Computed values

cubic ZrFeNiAl intermetallic (#216) | r2SCAN | dip position in the reflection spectrum: 490 nm | R at the reflectance dip: 43 %